crystal & space group & method & result \\
\hline
orthorhombic NbTaSi & Fmmm, orthorhombic & r2SCAN & a-axis lattice constant 5.073 Å; lattice parameter b 8.736 Å; unit-cell parameter c 8.748 Å; density 10.35 g/cc; average nearest-neighbor distance 2.604 Å \\
trigonal GaIn₂PSb₂ & P3m1, trigonal & r2SCAN & a-axis lattice constant 4.381 Å; unit-cell parameter c 10.77 Å; density 5.320 g/cc; average nearest-neighbor distance 2.619 Å \\